First-principles data

Calculations on tetragonal Au2Sn3Pb (P-4m2, #115) with HSE06 hybrid DFT (remark: doubtful: it includes the strain energy of another functional's geometry) yield a relative energy vs. Pn-3m ordering of -4.494 meV per atom.